DFT results

We ran revTPSS on HfTiZr2O8 (I-42m) and found that its calculated energy gap is 3.5 eV.

When InSe (indium monoselenide) (I4/mcm) is calculated with PET-OMat-S (machine-learned potential), the volume is 29 Å³ per atom.

We ran HSE06@PBE on InGa3Al2N6 (P3m1) (biaxially strained by -0.75% in the (0001) plane) and found that its calculated energy gap is 2.2 eV.

When phosgenite-type Pb2CO3Br2 (P = 7.5 GPa) is calculated with r²SCAN, the effective mass of electrons is 0.52 mₑ.